Computed values

vdW-DF-cx gives KNaLiAu3P2 (R3m) a formation energy per atom of -0.36 eV/atom.